Simulation summary

Calculations on a parallel bilayer of H-WTe2 on ZrS2 in AbC BcB stacking (stacking listed bottom to top, anions in uppercase, layers strained to a common in-plane lattice constant) with HSE06-D3(BJ) on r²SCAN+rVV10 geometries (remark: not checked against measurements; rough, as the gap is nearly or fully closed; sensitive to the layer spacing, which this method didn't relax) yield an energy relative to AbC AbA stacking of 24.56 meV per unit cell.